- TaN [P-62m]: DFT-r2SCAN lattice constant a 5.201 Å, lattice constant c 2.909 Å, density 14.25 g/cm³, mean distance to the nearest neighbour 2.082 Å; vs lab value: a = 5.191, c = 2.906 Å (ε, hexagonal), density 14.1 g/cm³ (hexagonal, directly measured, not X-ray density)
- Cu2HgSiSeS2Te [Cm, no. 8], [100] axis strained uniaxially by -0.5%: DFT-HSE06 lattice constant a 8.134 Å, lattice constant b 8.067 Å, lattice constant c 6.754 Å, density 5.799 g/cm³, mean distance to the nearest neighbour 2.315 Å, shortest distance from Se to its first shell of neighbours 2.295 Å
- MgBiSbF8 [Cm]: r²SCAN+D3(BJ) lattice constant a 9.527 Å, lattice constant b 7.078 Å, density 5.457 g/cm³, mean distance to the nearest neighbour 2.022 Å, β of the conventional cell 109.1 °
- InGeTe [R-3m, no. 166]: r²SCAN+rVV10 lattice constant a 4.190 Å, lattice constant c 36.82 Å, density 5.606 g/cm³, mean distance to the nearest neighbour 2.657 Å